Computed values

Crystal  System  Theory  Remark  net Nb GPC at 100 °C [atoms/nm²]  net Si GPC at 100 °C [atoms/nm²]
thermal ALD of NbSi2 on Si-terminated NbSi2(10-12) from Nb(CH3O)5, then SiCl4, then H2  doses: 10 Pa for 2 s then 100 Pa for 10 s then 100 Pa for 10 s, with 5 s purges  a mean-field microkinetic model on r2SCAN+rVV10//rev-vdW-DF2 (worse than guessing on published processes)  this model missed its lab check; growth from the precursor alone may be false; the model has no sink for the precursor's carbon, so any that stays limits growth; saturation is unsure, as dense layers rebuild the surface; no growth of NbSi2, with solid NbC favoured; that may be false, as this functional puts deposition too far uphill; not yet steady  0.0075  0.00